Q: What does r2SCAN+U+rVV10 give for CdMnH₂Cl₈ (C2/m)?
A: The electrons per atom (filled shells, Cl 3p) is 5.4 and the band centre from the valence band top (filled shells, Cl 3p) is -1.96 eV.